Simulation summary

Calculations on Ca5VO6 (C2/m) with r2SCAN+U yield a percent change of axes for 1 percent of volume (a) of 0.33, a percent change of axes for 1 percent of volume (b) of 0.34 and a percent change of axes for 1 percent of volume (c) of 0.33.